Computed values

wolframite-type NiMoO4(010) slab, top layer 2 O, then Ni, from the bulk band edges
functional: HSE06 hybrid DFT
ionisation energy: 7.40 eV

orthorhombic CuMnCrO4(001) slab (Imma), top layer Cu, then Mn2O4, from the bulk band edges
functional: r2SCAN meta-GGA
ionisation energy: 4.57 eV